First-principles data

Calculations on Y4Ir7Pb6 (space group Im-3m, #229) with r2SCAN+SOC yield a mean atomic volume of 20 Å3/atom.
Calculations on BaSr2ZnTe4 (space group P2/m, #10) with MS-PBEl yield a mean atomic volume of 38 Å3/atom.
With r²SCAN, we obtain for La4AgO7 (space group C2/m, #12) a mean atomic volume of 16 Å3/atom.
With GGA-PBEsol, we obtain for Sr2Au3AlSi4 (space group P-4m2) a mean atomic volume of 19 Å3/atom.
Calculations on ZrTa2NiSi4 (space group Pmm2, #25) (at p = 3 GPa) with HSE12s yield a mean atomic volume of 15 Å3/atom.
With OFR2, we obtain for CaPtInSn (space group Cmc21, #36) (at p = 2 GPa) a mean atomic volume of 22 Å3/atom.
Calculations on Al2Te3 (space group Imm2, #44) with AM05 yield a mean atomic volume of 32 Å3/atom.
Calculations on CsScCdF6 (space group P312) with r²SCAN yield a mean atomic volume of 20 Å3/atom.